First-principles data

Task: estimate the HSE06 result for an In vacancy with added H near the interface of amorphous HfO2 on amorphous In2O3 (0.8 Å into the amorphous In2O3 from interface 1) (remark: one site in one model; this method missed its lab check).
Answer: Fermi contact coupling of 17O at the atom carrying the most spin, charge state +1 -71.1 MHz